| Compound | System | Functional | Remark | Result |
|---|---|---|---|---|
| cubic CoSi(100)/cubic Ca3PN(100) | - | r²SCAN+rVV10 | - | shortest interatomic distance across the interface 1.77 Å; interface dipole barrier 2.17 eV |
| monoclinic Pb2O3(100)/cubic GaAs(110) | - | r²SCAN+rVV10 | - | work per unit area to separate the interface into two free surfaces 1.08 J/m²; shortest interatomic distance across the interface 1.75 Å; interface dipole barrier 0.17 eV |
| Co/Cd2SeTe(001) contact | - | r²SCAN | - | areal energy density of the interface 1.31 J/m² |
| crystalline PdRe/a-ZrO2 interface, with 2 O/nm² at the interface | - | r²SCAN | a learned potential made the glass; this method failed its lab check | eWF 4.618 eV |
| Pd3Sn/4H-SiC(000-1) contact | - | r²SCAN | - | areal energy density of the interface 0.95 J/m² |
| crystalline AuNi/a-HfO2 interface, with 7 O/nm² at the interface | - | r²SCAN | a learned potential made the glass | vacuum work function of the separated metal slab 6.118 eV; unrelaxed work of separation 2.440 J/m² |
| Ba/Ga2AsP(001) contact | - | r²SCAN with HSE06 band edges | this method failed a lab check: a barrier's change between two contacts on one III–V crystal; this method failed a lab check: a barrier's change between two nitrides or other such compounds on Si or Ge | n-SBH 1.11 eV; p-SBH 0.70 eV |
| F as an interstitial at the interface of In0.25Ga0.75N on GaN(0001) | 0.95×10¹⁴ per cm² | r²SCAN | - | segregation energy E_seg from the GaN interior -0.58 eV; segregation energy E_seg from the In0.25Ga0.75N interior 0.06 eV |
| I4/mmm Ca4Bi2O(001) on F-43m GaN(110) | - | r²SCAN+rVV10 | - | work per unit area to separate the interface into two free surfaces 1.55 J/m²; shortest interatomic distance across the interface 2.32 Å; interface dipole barrier -0.54 eV |
| interface between a-Hf0.5Zr0.5O1.45N0.36 and Si | - | r²SCAN | a learned potential made the glass; this method failed its lab check | ρ (insulator) 7.375 g cm⁻³; ion-clamped dielectric constant of the insulator 5.034 |
| amorphous Al0.5Si0.5O1.27N0.32 on 4H-SiC | - | dielectric-dependent PBE0 | a learned potential made the glass | theoretical Eg (insulator) 6.892 eV |
| rhombohedral Ga2O3(10-11)/cubic Ca3SnO(100) | - | r²SCAN+rVV10 | - | work per unit area to separate the interface into two free surfaces 1.96 J/m²; shortest interatomic distance across the interface 1.86 Å; interface dipole barrier 2.82 eV |